DFT results

According to DFT (r2SCAN), Co4 Ge4 Nb3 (space group Immm) (same cell size and shape as Hf3Co4Ge4) has a mean NN distance of 2.473 Å and an average distance from the Nb site to its first coordination shell of 2.792 Å.